Calculated properties

CrCu7 (Fm-3m), Cr(Cu) (q = 0) (next to 12 Cu), 32-atom cell by DFT-LDA → density of states within about 0.4 eV of the Fermi energy 0.492 states/eV per atom, degree of spin polarisation around E_F 2.59 %, total magnetic moment per cell 19.77 μ_B, maximum site-projected spin moment 3.176 μ_B
Sc2ZrIr9 (P4/mmm) by BEEF-vdW → density of states within about 0.4 eV of the Fermi energy 0.891 states/eV per atom
MgHf2C (R-3m), (11-20) surface, 9.8 Å film by r²SCAN → E_vac − E_F 3.36 eV
AgCu3(110) surface (P4/mmm), 7.6 Å film by HSE03 (remark: doubtful) → density of states within about 0.2 eV of the Fermi energy 0.285 states/eV per atom
Mo2GaC (R3m) by GGA-PBEsol (remark: without LO-TO splitting) → highest Γ-point phonon frequency 663 cm^-1
PtTe (R-3m), Ru(Pt), 1 in 14 by HSE (remark: doubtful: it includes the strain energy of another functional's geometry) → energy of substitution 1.54 eV
anti-K2NiF4-type K4OBr2(100) surface, 7.7 Å film by r2SCAN+D4 → conduction band minimum below the vacuum level 1.34 eV
MgAgSn (I4/mmm), Au(Ag), 1 in 10 by r²SCAN → density of states within about 0.4 eV of the Fermi energy 0.338 states/eV per atom
BaCa2La3Ge3Sn3 (C2) by vdW-DF3-opt2 (remark: doubtful: it includes the strain energy of another functional's geometry) → CaLaGeSn–BaLaGeSn mixing energy (Amm2 endmembers as reference) 11.94 meV/atom
Ba2CuP2O8(001) surface (C2/m), 6.6 Å film by HSE (remark: not the ground state) → surface formation energy 0.32 J/m²
AsSe2 (C2/m), sheet, 2 layers by HSE06+D3 → calculated E_g (direct) 1.829 eV
BiSb3Se6 (P21/m), (010) surface, 8.0 Å film by GGA-PBEsol → ionization energy 5.24 eV
HfPdSn (P6_3mc), Mo(Hf), 1 in 12 by rMS-RPBEl (remark: doubtful: it includes the strain energy of another functional's geometry) → energy of substitution 2.62 eV
Zr4NiGe (I422), Sn(Ge), 1 in 4 by r2SCAN+SOC (remark: doubtful: it includes the strain energy of another functional's geometry) → energy of substitution 1.18 eV
CrFe2Ni9 (P4/mmm), neutral Cr vacancy, 48-atom cell, from the pure elements by r²SCAN → E_form 1.47 eV
HfZrSe3Te (P-3m1) by r²SCAN → density of states within about 0.4 eV of the Fermi energy 0.185 states/eV per atom
Ti3Te5 (P-1), V(Te) (q = 0) (site 3 of 5), 32-atom cell by GGA-PBEsol → density of states within about 0.4 eV of the Fermi energy 0.756 states/eV per atom
Al3BNP3(010) surface (Cm), 5.2 Å film by r²SCAN → surface formation energy 0.83 J/m²
Ga2AlPAs2(010) surface (Imm2), 17.8 Å film by GGA-PBEsol → surface formation energy 0.68 J/m²
CrB-type yttrium monosilicide (Cmcm) by DFT-LDA (remark: doubtful: it includes the strain energy of another functional's geometry) → E_f -0.92 eV/atom [experimental value: formation enthalpy = -135 kJ/mol (298 K)]
NbVSb4(010) surface (Cm), 5.4 Å film by GGA-PBEsol → density of states within about 0.2 eV of the Fermi energy 0.774 states/eV per atom
Ga2Al3N2P3 (P1), Ga(Al) (q = 0) (site 2 of 3), 30-atom cell by r²SCAN → mean outward NN displacement Δr around the defect 0.029 angstrom, maximum change in position of a host atom 0.029 angstrom
GeBi2Te4 (R-3m), W substituting for Bi, 1 in 8 by rVV10 → total magnetic moment per cell 3 μ_B, maximum site-projected spin moment 1.882 μ_B
ScBiSb2S3Te3 (Pm) by r2SCAN+D3(BJ) → atomic volume 28.7 A^3/atom